Simulation summary

When the (11-20) surface of Co4NiAl3 in R3m (6.5 Å film) is calculated with PBEsol, the average DOS within approximately ±0.2 eV of the Fermi level is 0.998 states/eV per atom, the DOS spin polarization near EF is -54.38 % and the maximum local spin moment is 1.878 Bohr magnetons. When Sb on the In site in indium monotelluride in Fm3̄m, #225 (Sb doping level: 12.5%) is calculated with HSE12s (remark: doubtful: the k-mesh, or the interpolation on it, may be too coarse), the average DOS within approximately ±0.4 eV of the Fermi level is 0.402 states/eV per atom. We ran HSE06 on IrPt2CuAl8 in C222 and found that its average DOS within approximately ±0.4 eV of the Fermi level is 0.347 states/eV per atom. When the (010) surface of In2AlP3 in Cmc21 (10.5 Å film) is calculated with HSE12s (remark: doubtful: it includes the strain energy of another functional's geometry), the γ_surf is 0.65 J/m².